crystal; symmetry; theory; calculated band gap [eV]
ordered Al₀.₅In₀.₅GaO₃; #146; HSE06; 4.40
GeSb₂S₂Te₂; #160; LDA; 0.26